According to N12, rhombohedral InMn2GaO6 (R3, No. 146) has a maximum local spin moment of 4.167 μB.
According to MS-PBEl, orthorhombic SrRhIrGe2 (F222, No. 22) has a density of states N(E) averaged over approximately E_F ± 0.4 eV of 0.288 states/eV per atom.